| Compound | Case | Method | Remark | Total electron-impact ionization cross section Q_ion(50 eV) [Å²] | Total electron-impact ionization cross section Q_ion(70 eV) [Å²] | Total electron-impact ionization cross section Q_ion(100 eV) [Å²] | Total electron-impact ionization cross section Q_ion(200 eV) [Å²] | Total electron-impact ionization cross section Q_ion(500 eV) [Å²] | Total electron-impact ionization cross section Q_ion(1000 eV) [Å²] |
|---|---|---|---|---|---|---|---|---|---|
| gaseous SiCp | name: (cyclopentadienyl)silicon | binary-encounter-Bethe (BEB) theory on Hartree-Fock orbitals with an ωB97M-V threshold | not checked against measurements | 14.8 | 15.0 | 14.2 | 10.8 | 6.19 | 3.71 |
| gaseous 4-MeC6H4NH2 | name: 4-methylaniline | binary-encounter-Bethe (BEB) theory on Hartree-Fock orbitals with an ωB97M-V threshold | not checked against measurements | 16.7 | 17.7 | 17.3 | 13.7 | 8.06 | 4.89 |
| gaseous Al(acac) | name: (acetylacetonato)aluminium | binary-encounter-Bethe (BEB) theory on Hartree-Fock orbitals with an ωB97M-V threshold | not checked against measurements | 15.5 | 16.4 | 16.0 | 12.8 | 7.61 | 4.63 |
| gaseous AlMePh | name: methyl(phenyl)aluminium | binary-encounter-Bethe (BEB) theory on Hartree-Fock orbitals with an ωB97M-V threshold | not checked against measurements | 18.4 | 19.0 | 18.2 | 14.1 | 8.10 | 4.88 |
| gaseous MnCl(CO)2 | name: dicarbonylchloromanganese | binary-encounter-Bethe (BEB) theory on Hartree-Fock orbitals with an ωB97M-V threshold | not checked against measurements; Hartree-Fock's electronic state may differ from DFT's | 10.0 | 10.9 | 11.0 | 9.35 | 5.85 | 3.65 |
| gaseous RhCp(CO)(py) | name: carbonyl(cyclopentadienyl)(pyridine)rhodium | binary-encounter-Bethe (BEB) theory on Hartree-Fock orbitals with an ωB97M-V threshold | not checked against measurements; Hartree-Fock's electronic state may differ from DFT's | 29.3 | 31.3 | 30.8 | 25.0 | 14.9 | 9.11 |
| gaseous W(CO)2(PH3) | name: dicarbonyl(phosphine)tungsten | binary-encounter-Bethe (BEB) theory on Hartree-Fock orbitals with an ωB97M-V threshold | not checked against measurements; Hartree-Fock's electronic state may differ from DFT's | 16.8 | 17.5 | 16.9 | 13.3 | 7.83 | 4.75 |
| gaseous Sc(SH) | name: (sulfanyl)scandium | binary-encounter-Bethe (BEB) theory on Hartree-Fock orbitals with an ωB97M-V threshold | not checked against measurements; Hartree-Fock's electronic state may differ from DFT's; a ground state's spin is unsure; spin-contaminated | 9.20 | 8.96 | 8.22 | 6.08 | 3.42 | 2.04 |
| gaseous Si(NHMe) | name: (methylamido)silicon | binary-encounter-Bethe (BEB) theory on Hartree-Fock orbitals with an ωB97M-V threshold | not checked against measurements | 9.03 | 9.13 | 8.57 | 6.50 | 3.69 | 2.21 |
| gaseous AlH(OSiMe3) | name: hydrido(trimethylsiloxo)aluminium | binary-encounter-Bethe (BEB) theory on Hartree-Fock orbitals with an ωB97M-V threshold | not checked against measurements | 15.7 | 16.4 | 15.8 | 12.3 | 7.12 | 4.29 |
| gaseous SiF(NMe2)2 | name: bis(dimethylamido)fluorosilicon | binary-encounter-Bethe (BEB) theory on Hartree-Fock orbitals with an ωB97M-V threshold | not checked against measurements | 17.0 | 18.4 | 18.2 | 14.8 | 8.82 | 5.38 |
| gaseous HfCp(NH2) | name: amido(cyclopentadienyl)hafnium | binary-encounter-Bethe (BEB) theory on Hartree-Fock orbitals with an ωB97M-V threshold | not checked against measurements; Hartree-Fock's electronic state may differ from DFT's; spin-contaminated | 18.6 | 19.2 | 18.3 | 14.3 | 8.27 | 4.99 |
| gaseous WO(NMe2) | name: (dimethylamido)oxotungsten | binary-encounter-Bethe (BEB) theory on Hartree-Fock orbitals with an ωB97M-V threshold | not checked against measurements; Hartree-Fock's electronic state may differ from DFT's | 12.8 | 13.6 | 13.4 | 10.9 | 6.49 | 3.97 |
| gaseous Cr(CO)3 | name: tricarbonylchromium | binary-encounter-Bethe (BEB) theory on Hartree-Fock orbitals with an ωB97M-V threshold | not checked against measurements; Hartree-Fock's electronic state may differ from DFT's; a ground state's spin is unsure | 9.88 | 11.0 | 11.3 | 9.80 | 6.21 | 3.90 |
| gaseous MoMe3 | name: trimethylmolybdenum | binary-encounter-Bethe (BEB) theory on Hartree-Fock orbitals with an ωB97M-V threshold | not checked against measurements; Hartree-Fock's electronic state may differ from DFT's | 14.1 | 14.8 | 14.2 | 11.2 | 6.51 | 3.93 |
| gaseous AlMeI | name: iodo(methyl)aluminium | binary-encounter-Bethe (BEB) theory on Hartree-Fock orbitals with an ωB97M-V threshold | not checked against measurements | 11.9 | 11.7 | 10.7 | 7.76 | 4.26 | 2.52 |